Task: estimate the r2SCAN+rVV10 result for the reaction SiH3Cl(g) → SiH3* + Cl* (dissociative adsorption) at the two atoms of the upper terrace's last dimer (bare Si and bare Si) on stepped silicon (001)-(2×1) surface, rebonded SB edge structure, all other surface sites capped by H (4.73 nm² simulation cell).
Answer: length of the newly formed Si-Si bond in the product 2.34 angstrom and interatomic distance of the newly created Cl-Si bond in the reaction product 2.09 angstrom